Computed values

## Rh2NbGa (space group Fm-3m)
r²SCAN results
maximum atomic magnetic moment μ_max: 0.39 Bohr magnetons
Js: 0.21 T
magnitude of the spin polarization at the Fermi level: 14 %
magnetic energy difference ΔE = E_other − EFM (lowest-energy other order): 6 meV per magnetic atom

## manganese chromium oxide Mn₅CrO₈ (space group C2/m)
PBEsol+DMFT at 600 K, paramagnetic results
largest DMFT instantaneous on-site magnetic moment (z component): 4.83 Bohr magnetons
max. long-lived local moment mz (DMFT, PM phase): 4.8 Bohr magnetons
PM-phase electronic gap within DMFT: 2.2 eV

## potassium manganese sulfide K₂Mn₃S₄ (space group P2/c), element: Mn
r2SCAN+U+V (U and V by linear response) results
fundamental gap from Hubbard-corrected r2SCAN (r2SCAN+U+V): 3.53 eV

## silver vanadium fluoride Ag₂VF₈ (space group P1̄)
r2SCAN+U results
formation enthalpy: -2.09 eV atom⁻¹

## Pb3Zn3(TeO6)(PO4)2 (space group P321)
HSE results
formation enthalpy: -1.72 eV atom⁻¹

## Ca2AlCl7 (space group C2)
r²SCAN results
volume per atom: 28.1 Å^3/atom

## titanium gallium boride Ti₆Ga₂B (space group P6̄2m)
r²SCAN results
net magnetic moment μ: 0.00 μB/atom

## Tl3AgICl3 (space group R3m)
r2SCAN+rVV10 results
bulk modulus K: 24 GPa